Computed values

amorphous SiO2 with 4.1 OH per nm², reaction O-H* + O-B(NMe2)2* → (O)2B(NMe2)* + HNMe2 (later ligand exchange; following O-H* + B(NMe2)3 → O-B(NMe2)2* + HNMe2; the grafted B is bonded to one O of the surface), 1.45 nm² cell / r²SCAN+rVV10 (remark: one patch of a glass that a learned potential made) / length of the new B-O bond in the product: 1.40 Å